First-principles data

formula, case, theory, remark, barrier for the same area of wall without the defect [eV]
C substituting for N at the 180° domain wall on (10-10) in wurtzite AlN, "the zigzag inversion boundary IDB*, at +2% biaxial strain across the polar axis, charge -1, one defect per 93 Å² of wall, wall moving held flat", r2SCAN on r2SCAN+rVV10 geometries, not checked against measurements, 2.541
N substituting for O at the 180° domain wall on (100) in ferroelectric orthorhombic (Pca2_1) HfO2, "with the tetragonal pattern reversed and the polar layers in register, charge -1, defect at (0.25, 0.25, 0.25) of the non-polar parent's cell, 4-fold O site, one defect per 51 Å² of wall, wall moving with oxygen crossing the cation plane", PBEsol on r2SCAN+rVV10 geometries, not checked against measurements, 0.103
N in place of O at the 180° domain wall on (010) in polar orthorhombic (Pca21) Hf0.5Zr0.5O2, "with the tetragonal pattern reversed and the polar layers in register, which is locally Pbca, cations ordered in planes that alternate along c, charge -1, defect at (0.25, 0.75, 0.25) of the non-polar parent's cell, 3-fold O site, one defect per 53 Å² of wall, wall moving with oxygen crossing the cation plane", LDA on r2SCAN+rVV10 geometries, not checked against measurements, 0.766
Y_Hf–V_O complex at the 180° (110) domain wall in orthorhombic Pca2_1 HfO2, "with the tetragonal pattern reversed and the polar layers in register, charge +1, defect at (0, 0, 0) and (0.25, -0.25, 0.25) of the non-polar parent's cell, 3-fold O site, one defect per 73 Å² of wall, wall moving with oxygen crossing the cation plane", LDA on r2SCAN+rVV10 geometries, not checked against measurements; depends on the cell's width, 0.271
Be substituting for Al at the 180° domain wall on (21-30) in wurtzite AlN, "an IDB* with a kink every 2½ cells, whose step moves those kinks, charge -1, one defect per 82 Å² of wall", HSE06 on r2SCAN+rVV10 geometries, not checked against measurements, 1.011
Al substituting for Hf at the 180° domain wall on (010) in ferroelectric orthorhombic (Pca2_1) HfO2, "with the tetragonal pattern reversed and the polar layers in register, which is locally Pbca, charge -1, defect at (0, 0, 0) of the non-polar parent's cell, one defect per 53 Å² of wall, wall moving with oxygen staying in its cation tetrahedron", r2SCAN on r2SCAN+rVV10 geometries, not checked against measurements, 2.063
protonic defect bonded to O at the (100) 180° domain wall of ferroelectric orthorhombic HfO2 (space group Pca2₁), "with the tetragonal pattern reversed and the polar layers in register, charge +1, defect at (0.25, 0.75, 0.25) of the non-polar parent's cell, 3-fold O site, one defect per 51 Å² of wall, wall moving with oxygen crossing the cation plane", HSE06 on r2SCAN+rVV10 geometries, not checked against measurements, 0.097
Hf in place of Nb at the 180° domain wall on (11-20) in R3c LiNbO3, "the Y wall, charge -1, defect at (0.5, 0.5, 0.5) of the non-polar parent's rhombohedral cell, one defect per 82 Å² of wall", PBEsol on r2SCAN+rVV10 geometries, not checked against measurements, 0.172
La_Zr–V_O complex at the 180° (010) domain wall in orthorhombic Pca2_1 ZrO2, "with the tetragonal pattern reversed and the polar layers in register, which is locally Pbca, charge +1, defect at (0, 0, 0) and (-0.25, -0.25, -0.25) of the non-polar parent's cell, 3-fold O site, one defect per 54 Å² of wall, wall moving with oxygen crossing the cation plane", r2SCAN+rVV10, not checked against measurements, 0.656
Zr in place of Hf at the 180° domain wall on (100) in polar orthorhombic (Pca21) HfO2, "with the tetragonal pattern kept and the polar layers in register, charge 0, defect at (0.5, 0, 0.5) of the non-polar parent's cell, one defect per 51 Å² of wall, wall moving with oxygen staying in its cation tetrahedron", HSE06 on r2SCAN+rVV10 geometries, not checked against measurements; depends on the cell's width, 0.337
F substituting for O at the 180° domain wall on (010) in ferroelectric orthorhombic (Pca2_1) HfO2, "with the tetragonal pattern reversed and the polar layers in register, which is locally Pbca, charge +1, defect at (0.25, 0.25, 0.25) of the non-polar parent's cell, 4-fold O site, one defect per 53 Å² of wall, wall moving with oxygen crossing the cation plane", LDA on r2SCAN+rVV10 geometries, not checked against measurements, 0.840
protonic defect bonded to O at the (010) 180° domain wall of ferroelectric orthorhombic Hf0.5Zr0.5O2 (space group Pca2₁), "with the tetragonal pattern kept and the polar layers in register, cations ordered in planes that alternate along c, charge +1, defect at (0.25, 0.25, 0.25) of the non-polar parent's cell, 4-fold O site, one defect per 53 Å² of wall, wall moving with oxygen staying in its cation tetrahedron", r2SCAN+rVV10, not checked against measurements, 0.141